Calculated properties

optB88-vdW//rev-vdW-DF2 predicts that dissociation of adsorbed Al(CH₃)₂F into Al(CH₃)₂* and F* on Al-terminated RuAl(100) (remark: this method puts whole depositions too far uphill) has a reaction energy for separately adsorbed reactants and products of 0.79 eV.